Simulation summary

Compound  Case  Theory  Remark  IR intensity per cell from the dynamic dipole normal to the surface [km/mol]
OH/H-terminated Ge(100)-(2×1) (one of each per dimer, all OH on the same side of the dimer row)  band of the Hf-Cl stretch of Cl bonded to Hf (the higher in wavenumber of 2 such; one mode per cell) at the reacting site after the step O-H* + HfCl4 → O-HfCl3* + HCl, 1.3 nm² surface cell  r2SCAN+rVV10  not checked against measurements; this method's intensities are noisy on Si and Ge, and weak ones by twofold or more; the product may have lower forms  40
H-terminated Si(100)-(2×1) (one H per dimer atom)  band of the rock of CH3 bonded to Al (the 2nd highest in wavenumber of 3 such; 2 modes per cell) at the reacting site after the step Si-H* + AlMe3 → Si-AlMe2* + CH4, 1.2 nm² surface cell  rev-vdW-DF2  not checked against measurements; the product may have lower forms  0.3